Calculated properties

| formula | symmetry | system | theory | remark | result |
|---|---|---|---|---|---|
| monoclinic hafnium oxide | P2₁/c | Y_Hf-Hᵢ, spin state with total moment 0 μB for defect charge 0 and 1 μB for defect charge -1 | DD-r2SCAN | one charge is never the lowest (negative U); from an extrapolated curve; such values missed their lab check | E(q = -1, Req of q = 0) − E(q = -1, Req of q = -1) 0.90 eV; electron–phonon coupling strength (Huang–Rhys factor) in charge state -1, from the geometry of charge state 0 24 |
| ordered Hf₀.₅Zr₀.₅O₂ | Pc | point defect S_O, 1Hf+2Zr-coordinated O site (mean 2.11 Å), net spin polarization 0 μB in the 0 charge state and 1 μB in the -1 charge state, 0 state taken in its metastable configuration | hybrid DFT (HSE06) | from an extrapolated curve; such values missed their lab check | E(q = -1, Req of q = 0) − E(q = -1, Req of q = -1) 0.60 eV; electron–phonon coupling strength (Huang–Rhys factor) in charge state -1, from the geometry of charge state 0 13 |
| cubic yttrium oxide | Ia-3 | point defect Ge_Y, 6-fold O-coordinated Y site, mean distance 2.28 Å, total magnetic moment 1 μB for q = 0 and 0 μB for q = -1 | HISS | one charge is never the lowest (negative U); such values missed their lab check | E(q = 0, Req of q = -1) − E(q = 0, Req of q = 0) 1.58 eV; E(q = -1, Req of q = 0) − E(q = -1, Req of q = -1) 1.79 eV |
| wurtzite zinc oxide | P6₃mc | point defect C_O, μ_tot(q = +6) = 0 μB, μ_tot(q = +5) = 1 μB, q = +6 in a metastable atomic configuration | DFT (r2SCAN) | one charge is never the lowest (negative U); an unsure charge correction; one charge would lose its carrier to a band; such values missed their lab check | E(q = +6, Req of q = +5) − E(q = +6, Req of q = +6) 1.34 eV |
| ordered GeSe₀.₇₅S₀.₂₅ | P-1 | point defect Wᵢ, atomically ordered alloy | DD-RSH-CAM | a lower state may be missing; a charge may not be stable; unreliable, as a larger cell changes the relaxation energy greatly; this method missed its lab check on levels | reorganization energy for electron capture by the q = +1 defect 0.22 eV; avg. phonon energy (e⁻ capture at q = +1) 29 meV |
| MgO | Fm-3m | Rh on Mg's site, net spin 1 μB at charge +2 and 0 μB at charge +1 | hybrid DFT (HSE06) | such values missed their lab check | E(q = +2, Req of q = +1) − E(q = +2, Req of q = +2) 1.01 eV; electron–phonon coupling strength (Huang–Rhys factor) in charge state +2, from the geometry of charge state +1 13; ħΩ (charge +2, +2/+1 configuration coordinate) 74 meV; E(q = +1, Req of q = +2) − E(q = +1, Req of q = +1) 1.06 eV; electron–phonon coupling strength (Huang–Rhys factor) in charge state +1, from the geometry of charge state +2 13; ħΩ (charge +1, +2/+1 configuration coordinate) 74 meV |
| monoclinic ZrO2 | P21/c | Ga on Zr's site, net spin 2 μB at charge +1 and 1 μB at charge 0, in a metastable form at charge +1 | HISS | the same atoms are lower as another defect; from an extrapolated curve; such values missed their lab check | E(q = +1, Req of q = 0) − E(q = +1, Req of q = +1) 1.31 eV; electron–phonon coupling strength (Huang–Rhys factor) in charge state +1, from the geometry of charge state 0 34 |
| 4H-silicon carbide | - | S_C-v_Si, C_h–Si_k site pair, total magnetization 2 μ_B (q = 0) and 1 μ_B (q = -1) | hybrid DFT (HSE06) | the spin is unsure; such values missed their lab check | E(q = 0, Req of q = -1) − E(q = 0, Req of q = 0) 0.34 eV; electron–phonon coupling strength (Huang–Rhys factor) in charge state 0, from the geometry of charge state -1 4.9; ħΩ (charge 0, 0/-1 configuration coordinate) 60 meV; E(q = -1, Req of q = 0) − E(q = -1, Req of q = -1) 0.34 eV; electron–phonon coupling strength (Huang–Rhys factor) in charge state -1, from the geometry of charge state 0 4.7; ħΩ (charge -1, 0/-1 configuration coordinate) 63 meV |
| alpha-quartz germanium dioxide | - | point defect v_Ge, μ_tot(q = -2) = 0 μB, μ_tot(q = -3) = 1 μB, q = -2 in a metastable atomic configuration | DD-r2SCAN | a lower electronic state was found; one charge is never the lowest (negative U); an unsure charge correction; such values missed their lab check | E(q = -2, Req of q = -3) − E(q = -2, Req of q = -2) 5.51 eV |
| diamond-cubic germanium | - | As_Ge-v_Ge, spin state with total moment 0 μB for defect charge -1 and 1 μB for defect charge -2 | hybrid DFT (HSE06) | the spin is unsure; depends on the cell's size; such values missed their lab check | E(q = -1, Req of q = -2) − E(q = -1, Req of q = -1) 0.05 eV; electron–phonon coupling strength (Huang–Rhys factor) in charge state -1, from the geometry of charge state -2 5.7; ħΩ (charge -1, -1/-2 configuration coordinate) 9 meV; E(q = -2, Req of q = -1) − E(q = -2, Req of q = -2) 0.08 eV; electron–phonon coupling strength (Huang–Rhys factor) in charge state -2, from the geometry of charge state -1 9.6; ħΩ (charge -2, -1/-2 configuration coordinate) 8 meV |
| diamond cubic silicon | - | Au_Si-Sn_Si, spin state with total moment 1 μB for defect charge 0 and 0 μB for defect charge -1 | DD-r2SCAN | such values missed their lab check | E(q = 0, Req of q = -1) − E(q = 0, Req of q = 0) 0.13 eV; electron–phonon coupling strength (Huang–Rhys factor) in charge state 0, from the geometry of charge state -1 9.5; ħΩ (charge 0, 0/-1 configuration coordinate) 14 meV; E(q = -1, Req of q = 0) − E(q = -1, Req of q = -1) 0.13 eV; electron–phonon coupling strength (Huang–Rhys factor) in charge state -1, from the geometry of charge state 0 9.4; ħΩ (charge -1, 0/-1 configuration coordinate) 14 meV |
| sapphire (alumina) | - | point defect Tc_Al, spin state with total moment 2 μB for defect charge +2 and 3 μB for defect charge +1 | HISS | such values missed their lab check | E(q = +2, Req of q = +1) − E(q = +2, Req of q = +2) 1.15 eV; electron–phonon coupling strength (Huang–Rhys factor) in charge state +2, from the geometry of charge state +1 14; ħΩ (charge +2, +2/+1 configuration coordinate) 75 meV; E(q = +1, Req of q = +2) − E(q = +1, Req of q = +1) 1.31 eV; electron–phonon coupling strength (Huang–Rhys factor) in charge state +1, from the geometry of charge state +2 15; ħΩ (charge +1, +2/+1 configuration coordinate) 77 meV |